Calculated properties

amorphous Si3N4 with areal densities of 4.3 × 10¹⁴ NH2/cm² and 4.3 × 10¹⁴ NH/cm², Si atom (in a molecule with no bond to the surface; bonded to 2 N and 2 C) of intact adsorbed SiMe2(NMe2)2, coverage 0.86 per nm² / r2SCAN on r2SCAN+rVV10 geometries (remark: one small patch, and a learned potential made the glass; the surface is metastable, as it has a lower form) / Bader effective charge of silicon in the ground state 2.93 e / QTAIM charge of Si in the presence of the core hole, including the hole's charge 2.41 e / increase in the adsorbate's Bader electron population with the core hole (an overestimate of the charge transfer) 0.06